First-principles data

Ho2Ba3O5Cl2 in I4/mmm | r2SCAN | atomic volume: 20.1 Å3/atom
V7ZrY8O32 in I-4 | B3LYP | ΔH_f: -3.28 eV per atom
Hg2GeTe4 in I-4, neutral Ge-site vacancy | r²SCAN+rVV10 | change in net spin moment caused by a single vacancy: 0.00 μ_B
Co4LaCaGe4 in P4/mmm | r2SCAN | net spin moment: 0.00 μ_B/atom
Bi11Sr8PO38 in P2 | r²SCANh | computed energy band gap: 1.43 eV
Rh2Mg3La4 in P2/m | r2SCAN | atomic volume: 27.9 Å3/atom
Pt8Sc in I4/mmm | r²SCAN+rVV10 | elongation of the Wulff shape: 1.03 | Wulff shape flatness: 1 | proportion of the equilibrium particle surface occupied by the dominant facet type: 51 % | weighted surface energy of the Wulff shape: 2.25 J m-2 | ΔE_f (5 nm particle): -0.242 eV per atom | particle sphericity from the Wulff construction: 0.95
NiS2O6F2 in R-3 | r²SCAN+U+rVV10 | atomic volume: 12.8 Å3/atom
BiCdNi in F-43m, (110) surface plane | the study of adsorption in HSE06+D4 (starting from r²SCAN's structures) | HSE06+D4 adsorption energy of hydrogen: -0.301 eV
TiTl2TeO6 in R3 | r²SCAN+rVV10 | ΔH_f: -1.76 eV per atom
YScO2(O2) in Cm | r2SCAN (remark: without LO-TO splitting) | top zone-centre optical mode: 905 1/cm
pyrite-type zinc diselenide | PBEsol | net spin moment: 0.00 μ_B/atom
HZO (HfZrO4) in P21 | r2SCAN | atomic volume: 11.7 Å3/atom
WBi14O24 in P1 | HSE06 | computed minimum direct energy gap: 3.85 eV | computed band gap with SOC: 3.47 eV
Cu3CsO2 in P-3m1, (0001) surface plane | r²SCAN+rVV10 | valence band maximum below the vacuum level: 2.14 eV
RhSc16Ca7Se32 in C2/m | r2SCAN | net spin moment: 0.00 μ_B/atom
Sn3Y10Sb3 in P-62m | r²SCAN+rVV10 | shear modulus: 46 GPa | Young's modulus of elasticity: 114 GPa
La31Sc in Pm-3m | r2SCAN | shear modulus: 16 GPa | Young's modulus of elasticity: 37 GPa
Cd24Zn7CrO32 in Cm | r2SCAN (remark: the magnetic order is undecided) | net spin moment: 0.03 μ_B/atom
Rh6HfSiP3 in P-6 | r2SCAN | atomic volume: 14.1 Å3/atom
MoIn2O6 in P321 | r²SCAN+rVV10 | theoretical density: 6.43 g/cc | energy above the lowest-energy combination of other phases: 20 meV per atom | crystal binding energy relative to isolated atoms: 5.13 eV per atom
Ga2NiCo in Fm-3m, (111) surface plane | r2SCAN | surface energy γ: 1.72 J m-2
BaPbSi2O6 in P21 | DD-RSH-CAM with spin-orbit coupling | computed energy band gap: 6.38 eV
Bi2Pd3As in Cmc21, (310) surface plane | r2SCAN | surface energy γ: 0.67 J m-2
manganese mononitride (MnN) in P63/mmc | r2SCAN | maximum local magnetic moment: 3.20 μ_B | volume magnetization μ_0M: 0.00 T | magnitude of the spin polarisation of the Fermi-level density of states: 0.00 % | energy of the lowest non-ferromagnetic order relative to the ferromagnetic state: -227 meV per magnetic atom; vs measured: MnN (θ, tetragonally distorted rocksalt, I4/mmm): ordered moment = 3.3 μB (for Mn, 298 K, neutron powder diffraction)
Rh3Hf2Sm in P4/mmm | r2SCAN | shear modulus: 41 GPa | Young's modulus of elasticity: 112 GPa
thulium pentaphosphide (TmP5) in P21/m | r²SCAN+rVV10 | ΔH_f: -0.65 eV per atom
GaLa2N3 in C2/c | r²SCAN+rVV10 | shear modulus: 67 GPa | Young's modulus of elasticity: 173 GPa
Zn4Mg7GeO12 in P3m1, (10-11) surface plane | r2SCAN | surface energy γ: 0.74 J m-2
Gd2TiO5 in Pnma | r2SCAN (remark: the magnetic order is undecided) | net spin moment: 0.00 μ_B/atom
Hf4Zr3B2N6 in C2/m, no spin | r2SCAN | theoretical density: 9.23 g/cc | crystal binding energy relative to isolated atoms: 7.13 eV per atom | density of states at the Fermi level: 0.061 per eV per atom
Ni3Co7 in Amm2 | r2SCAN | √⟨v_F²⟩: 4.78 10⁵ m/s | Drude plasma frequency for E ∥ a: 6.22 eV | Drude plasma frequency for E ∥ b: 6.20 eV | plasma frequency ω_p along c: 6.23 eV